First-principles data

Task: estimate the r²SCAN+rVV10 result for the reaction H(g) + H* → H2(g) (abstraction by a radical) at a surface Si atom on H-terminated Si(001)-(2×1) under −3.0% in-plane strain (2.22 nm² simulation cell).
Answer: zero-point energy correction to the reaction energy from the separated reactants to the separated products 0.06 eV

Q: What does r²SCAN+rVV10 give for the reaction Ge (second layer) + Si (top layer) → Ge (top layer) + Si (second layer) (direct exchange between the top two layers; the two bonded atoms swap places directly, with no adatom or vacancy to help) on Cl-covered Si(001)-2×1, strained by −3.0% in its plane (2.22 nm² cell)?
A: The ZPE correction to the reaction energy is 0.00 eV.